{"formula": "hydroxylated α-Al2O3(0001), with 15.3 bridging OH per nm²", "case": "Al atom (bonded to 2 C and Cl, and to O of the surface) of intact adsorbed AlMe2Cl, coverage 0.73 per nm²", "xc": "HSE06 ΔSCF on r2SCAN+rVV10 geometries", "remark": "its lab check passed, but had no case like this", "Al 2p3/2 core-level shift with respect to the substrate line [eV]": 0.06}